Calculated properties

An O atom (bonded to 2 Ga and 1 Zn; 2.66 Å from the defect) at an O vacancy (charge 0; the missing O was bonded to 2 Ga and 2 Zn; nearest metals Ga at 1.2 Å, Zn at 1.8 Å, Zn at 1.9 Å, Ga at 2.6 Å and Ga at 2.9 Å) in amorphous InGaZnO4 of low density (5.53 g/cm³) was studied in LAK on r²SCAN geometries (remark: such values missed their lab check; a learned potential made the glass), where its nuclear quadrupole coupling constant C_Q of ¹⁷O equals 4.68 MHz.
An O atom (bonded to 2 In and 1 Ga; 2.99 Å from the defect) at an O vacancy holding one H (charge -1; as H on metal; the missing O was bonded to 1 In, 1 Ga and 1 Zn; nearest metals In at 1.7 Å, In at 2.0 Å, In at 2.3 Å, Zn at 2.3 Å and Zn at 3.7 Å) in a-In–Ga–Zn–O with cation ratio In:Ga:Zn = 5:1:6 was studied in r²SCAN (remark: such values missed their lab check; a learned potential made the glass; the structure isn't a minimum in HSE06; metals trap two of the electrons, and in HSE06 such forms are almost never as stable as charge +1), where its nuclear quadrupole coupling constant C_Q of ¹⁷O equals -4.33 MHz and its EFG tensor asymmetry equals 0.78.
An O atom (bonded to 4 In at 2.18 to 2.31 Å) (the lower in coupling of 2 such) in a-In2O3 (pristine, quenched model 4) was studied in r²SCAN with semicore states (remark: such values missed their lab check; a learned potential made the glass), where its nuclear quadrupole coupling constant C_Q of ¹⁷O equals -1.69 MHz.
Within HSE06 on r²SCAN geometries, an O atom (bonded to 2 In and 1 Ga at 1.86 to 2.15 Å) in a-In–Ga–Zn–O with cation ratio In:Ga:Zn = 3:1:2 (pristine, quenched model 5) (remark: such values missed their lab check; a learned potential made the glass) is found to have a nuclear quadrupole coupling constant C_Q of ¹⁷O of 5.89 MHz.
Within r²SCAN, an O atom (of a hydroxyl; neighbours Ga at 1.90 Å (which has 4 O), Zn at 2.07 Å (5 O); H at 0.978 Å; 0.98 Å from the defect) at interstitial H (charge +1; as a hydroxyl; nearest metals Ga at 2.4 Å, Zn at 2.6 Å, Zn at 2.8 Å, Ga at 2.8 Å and In at 3.0 Å) in a-In–Ga–Zn–O with cation ratio In:Ga:Zn = 1:1:2 (remark: such values missed their lab check; a learned potential made the glass) is found to have a nuclear quadrupole coupling constant C_Q of ¹⁷O of -5.66 MHz and an EFG tensor asymmetry of 0.82.
Within LAK on r²SCAN geometries, an O atom (bonded to 1 In, 1 Ga and 1 Zn at 1.82 to 2.11 Å) in a-In–Ga–Zn–O with cation ratio In:Ga:Zn = 2:2:1 (pristine, quenched model 6) (remark: such values missed their lab check; a learned potential made the glass) is found to have a nuclear quadrupole coupling constant C_Q of ¹⁷O of -3.01 MHz.
Within r²SCAN, an O atom (bonded to 3 In and 1 Ga; 2.90 Å from the defect) at interstitial H (charge -1; as H on metal; nearest metals In at 1.9 Å, In at 2.2 Å, In at 2.5 Å, In at 2.6 Å and Zn at 3.2 Å) in a-In–Ga–Zn–O with cation ratio In:Ga:Zn = 4:1:1 (remark: such values missed their lab check; a learned potential made the glass; usually not the lowest form at this charge; includes a lasting rearrangement of the glass) is found to have a nuclear quadrupole coupling constant C_Q of ¹⁷O of -3.15 MHz and an EFG tensor asymmetry of 0.81.
Within r²SCAN, an O atom (bonded to 2 Ga and 2 Zn at 1.84 to 2.08 Å) in amorphous In-Ga-Zn oxide (In:Ga:Zn = 2:1:3) (defect-free, quenched sample 1) (remark: such values missed their lab check; a learned potential made the glass) is found to have a nuclear quadrupole coupling constant C_Q of ¹⁷O of 1.99 MHz and an EFG tensor asymmetry of 0.08.
An O atom (bonded to 1 In, 1 Ga and 1 Zn at 1.84 to 2.14 Å) in a-In–Ga–Zn–O with cation ratio In:Ga:Zn = 1:2:1 (pristine, quenched model 2) was studied in r²SCAN with semicore states (remark: such values missed their lab check; a learned potential made the glass), where its nuclear quadrupole coupling constant C_Q of ¹⁷O equals 4.86 MHz.
Within r²SCAN with semicore states, an O atom (bonded to 2 Ga and 2 Zn at 1.87 to 2.15 Å) in a-In–Ga–Zn–O with cation ratio In:Ga:Zn = 1:3:6 (pristine, quenched model 2) (remark: such values missed their lab check; a learned potential made the glass) is found to have a nuclear quadrupole coupling constant C_Q of ¹⁷O of -2.51 MHz.
Within HSE06 on r²SCAN geometries, an O atom (bonded to 3 Ga; 3.63 Å from the defect) at an O vacancy (charge 0; the missing O was bonded to 3 Ga; nearest metals Ga at 1.7 Å, Ga at 1.9 Å, Ga at 3.1 Å, Ga at 3.2 Å and Ga at 3.7 Å) in a-Ga2O3 (remark: such values missed their lab check; a learned potential made the glass; includes a lasting rearrangement of the glass) is found to have a nuclear quadrupole coupling constant C_Q of ¹⁷O of 6.15 MHz.
An O atom (bonded to 3 Ga; 2.61 Å from the defect) at interstitial H (charge -1; as H on metal; nearest metals Ga at 1.6 Å, Ga at 2.5 Å, In at 2.7 Å, Ga at 2.9 Å and Ga at 3.4 Å) in a-In–Ga–Zn–O with cation ratio In:Ga:Zn = 1:4:1 was studied in HSE06 on r²SCAN geometries (remark: such values missed their lab check; a learned potential made the glass; usually not the lowest form at this charge), where its nuclear quadrupole coupling constant C_Q of ¹⁷O equals -3.94 MHz.
An O atom (bonded to 1 In, 1 Ga and 1 Zn at 1.84 to 2.10 Å) in a-In–Ga–Zn–O with cation ratio In:Ga:Zn = 4:2:3 (pristine, quenched model 1) was studied in r²SCAN (remark: such values missed their lab check; a learned potential made the glass), where its nuclear quadrupole coupling constant C_Q of ¹⁷O equals 5.57 MHz and its EFG tensor asymmetry equals 0.51.
Within LAK on r²SCAN geometries, an O atom (bonded to 1 Ga and 3 Zn; 2.46 Å from the defect) at an O vacancy holding one H (charge -1; as H on metal; the missing O was bonded to 1 In and 3 Zn; nearest metals Zn at 1.6 Å, Zn at 1.8 Å, In at 2.0 Å, Zn at 2.1 Å and Zn at 3.5 Å) in amorphous In-Ga-Zn oxide (In:Ga:Zn = 1:1:4) (remark: such values missed their lab check; a learned potential made the glass; it may ionize in a larger cell; metals trap two of the electrons, and in HSE06 such forms are almost never as stable as charge +1) is found to have a nuclear quadrupole coupling constant C_Q of ¹⁷O of -3.52 MHz.
An O atom (bonded to 3 Ga and 1 Zn; 3.47 Å from the defect) at an O vacancy (charge +2; the missing O was bonded to 1 In and 2 Ga; nearest metals In at 2.1 Å, Ga at 2.3 Å, Ga at 2.5 Å, Ga at 2.6 Å and Ga at 3.5 Å) in amorphous In-Ga-Zn oxide (In:Ga:Zn = 2:3:1) was studied in r²SCAN (remark: such values missed their lab check; a learned potential made the glass; the sign means little, as η is near 1), where its nuclear quadrupole coupling constant C_Q of ¹⁷O equals 2.22 MHz and its EFG tensor asymmetry equals 0.99.
An O atom (bonded to 3 In; 3.83 Å from the defect) at interstitial H (charge -1; as a hydroxyl; nearest metals In at 2.5 Å, In at 2.7 Å, Zn at 2.7 Å, In at 2.8 Å and Ga at 3.0 Å) in a-In–Ga–Zn–O with cation ratio In:Ga:Zn = 2:1:1 was studied in r²SCAN (remark: such values missed their lab check; a learned potential made the glass; metals trap two of the electrons, and in HSE06 such forms are almost never as stable as charge +1; includes a lasting rearrangement of the glass), where its nuclear quadrupole coupling constant C_Q of ¹⁷O equals 4.88 MHz and its EFG tensor asymmetry equals 0.63.
Within r²SCAN, an O atom (bonded to 2 Ga and 1 Zn; 2.71 Å from the defect) at interstitial H (charge -1; as a hydroxyl; nearest metals Ga at 2.4 Å, Zn at 2.5 Å, Zn at 2.5 Å, Zn at 2.6 Å and Zn at 3.0 Å) in amorphous GaZnO_x (Ga/Zn = 1/2) (remark: such values missed their lab check; a learned potential made the glass; it may ionize in a larger cell; metals trap two of the electrons, and in HSE06 such forms are almost never as stable as charge +1) is found to have a nuclear quadrupole coupling constant C_Q of ¹⁷O of 5.08 MHz and an EFG tensor asymmetry of 0.23.
An O atom (bonded to 4 In; 2.96 Å from the defect) at an O vacancy holding one H (charge +1; as H on metal; the missing O was bonded to 3 In; nearest metals In at 2.0 Å, In at 2.1 Å, In at 2.2 Å, In at 3.7 Å and In at 3.7 Å) in amorphous InGaO_x (In/Ga = 3/1) was studied in r²SCAN (remark: such values missed their lab check; a learned potential made the glass), where its nuclear quadrupole coupling constant C_Q of ¹⁷O equals 3.27 MHz and its EFG tensor asymmetry equals 0.30.